| formula | symmetry | case | functional | remark | result |
|---|---|---|---|---|---|
| orthorhombic LaCu4Ni | Cmmm, no. 65 | - | SCAN | - | density of states within about 0.4 eV of the Fermi level 0.499 states/eV per atom |
| SnGeSi6 | P-42m | In substituting for Sn, 1 in 4 | GGA-PBEsol | - | lattice constant a 5.590 Å; lattice constant c 5.606 Å; mean distance from the doped site to its 4 nearest neighbours 2.513 Å; change in volume per atom -0.057 % |
| ScNbSi2 | Pmn21 | (100) surface, 5.5 Å film | GGA-PBEsol | - | mean distance to the nearest neighbour 2.503 Å; distance between the film's outermost nuclei 3.901 Å; shortest distance between two atoms 2.385 Å |
| LaYO3 | R32 | Sr substituting for Y, 1 in 6 | vdW-DF-C09 | doubtful: the moment doesn't fit the electron count, so bands are partly filled on this k-mesh | net spin moment of the cell 0.770 μB; largest spin moment on one atom 0.104 μB |
| fcc lanthanum | Fm-3m, no. 225 | (001) surface, film thickness 5.1 Å | DFT-LDA | doubtful: it includes the strain energy of another functional's geometry | surface energy 0.87 J/m2 |
| RuCoAl4 | I4/mmm | - | r²SCAN | - | density of states within about 0.4 eV of the Fermi level 0.362 states/eV per atom; highest zone-centre vibration of the computed cell 462.7 cm⁻¹ |
| rhombohedral ordered In0.5Ga0.5Se | R3m, no. 160 | neutral antisite In on the Ga sublattice (In_Ga), cell size N_atoms = 28 | SCAN | - | calculated widest gap near the Fermi level 0.812 eV; calculated gap between filled and empty levels 0.812 eV |
| orthorhombic YbSi | Cmcm, no. 63 | (001) surface, film thickness 5.8 Å | PET-OMat-S (machine-learned potential) | - | surface energy 1.29 J/m2 |
| roquesite (copper indium sulfide) | - | (110) surface, film thickness 7.8 Å | GGA-PBEsol | - | surface energy 0.50 J/m2 |
| hexagonal InGaO3 | P6_3/mmc, no. 194 | Ge-for-In substitution (Ge_In), 16.7% Ge doping | GGA-PBEsol | - | lattice constant a 3.296 Å; lattice constant c 12.13 Å; mean distance from the doped site to its 6 nearest neighbours 1.974 Å; change in volume per atom -0.955 % |
| TaSiC2 | P63mc | - | PET-MAD-S 1.6 (machine-learned potential) | - | energy of formation -0.04 eV/atom |
| cubic Be3Mn | Pm-3m, no. 221 | (111) surface, film thickness 7.4 Å | r²SCAN | - | net moment 0.49 μB/atom |